crystal & system & functional & remark & mean cation q$_{Bader}$ (cation layer 7 from the higher-E$_{vac}$ face) [e] & mean cation q$_{Bader}$ (cation layer 8 from the higher-E$_{vac}$ face) [e] \\
\hline
free-standing (100) slab of tetragonal (P42/nmc) Hf$_{0.5}$Zr$_{0.5}$O$_{2}$ with 8 cation layers & alternating Hf/Zr planes, coverage of 3 O_ads (peroxo) per 37 Å² per side, indexed to a 3.6 × 3.6 × 5.2 Å cell & r2SCAN+rVV10 & not checked against measurements; it may have no barrier to the lower form; only metastable & 2.65 & 2.62 \\